When an In atom (with a share of the trapped electrons; neighbours O at 2.12, 2.15, 2.18 and 2.20 Å; nearest metal In at 2.77 Å; 4.55 Å from the defect) at interstitial H (charge -1; as a hydroxyl; nearest metals In at 2.5 Å, Zn at 2.5 Å, In at 2.6 Å, In at 2.7 Å and In at 3.0 Å) in amorphous indium-zinc oxide (2:1 In:Zn) is calculated with DFT-r2SCAN (remark: not checked against measurements; a learned potential made the glass; it may ionize in a larger cell; metals trap two of the electrons, and in HSE06 such forms are almost never as stable as charge +1; without the cell's charged background, about 0.2 eV higher per unit of positive charge; with the core hole its sign may differ), the initial-state In 1s core-level shift (CLS) from the mean In binding energy in the defect-free film is 0.07 eV and the In 1s binding energy shift in the initial-state approximation, relative to the same atom without the defect is 0.43 eV.

When an In atom (bonded to 6 O; 2.63 Å from the defect) at interstitial H (charge -1; as a hydroxyl; nearest metals In at 2.4 Å, Ga at 2.4 Å, In at 2.6 Å, In at 2.6 Å and In at 3.1 Å) in amorphous indium-gallium oxide (2:1 In:Ga) is calculated with DFT-r2SCAN (remark: not checked against measurements; a learned potential made the glass; metals trap two of the electrons, and in HSE06 such forms are almost never as stable as charge +1; includes a lasting rearrangement of the glass; without the cell's charged background, about 0.2 eV higher per unit of positive charge; with the core hole its sign may differ), the initial-state In 1s core-level shift (CLS) from the mean In binding energy in the defect-free film is -0.11 eV and the In 1s binding energy shift in the initial-state approximation, relative to the same atom without the defect is 0.18 eV.

When an In atom (bonded to 4 O and 1 H; to 5 O without the defect; 1.97 Å from the defect) at an O vacancy holding one H (charge -1; as H on metal; the missing O was bonded to 3 In and 1 Ga; nearest metals In at 2.1 Å, In at 2.2 Å, Ga at 2.5 Å, In at 2.7 Å and In at 3.6 Å) in amorphous indium-gallium oxide (3:1 In:Ga) is calculated with DFT-r2SCAN (remark: not checked against measurements; a learned potential made the glass; it may ionize in a larger cell; metals trap two of the electrons, and in HSE06 such forms are almost never as stable as charge +1; without the cell's charged background, about 0.2 eV higher per unit of positive charge; with the core hole its sign may differ), the initial-state In 1s core-level shift (CLS) from the mean In binding energy in the defect-free film is 0.05 eV and the In 1s binding energy shift in the initial-state approximation, relative to the same atom without the defect is 0.32 eV.